According to DFT-HSE06, a complex of a Ti substitutional on Hf and a C substitutional on O in monoclinic hafnium oxide (energetically preferred configuration in each charge state) (remark: not checked against measurements) has a change in formation energy at a hydrostatic volume change of -1.5% (charge +4, Fermi level at the valence band top) of 79 meV, a change in formation energy at a hydrostatic volume change of +1.5% (charge +4, Fermi level at the valence band top) of -122 meV, a change in formation energy at -2% biaxial strain in the (001) plane (charge +4, Fermi level at the valence band top) of -372 meV, a change in formation energy at +2% biaxial strain in the (001) plane (charge +4, Fermi level at the valence band top) of -109 meV, a change in formation energy at -1% strain under uniaxial stress along [100] (charge +4, Fermi level at the valence band top) of -30 meV and a change in formation energy at +1% strain under uniaxial stress along [100] (charge +4, Fermi level at the valence band top) of 20 meV.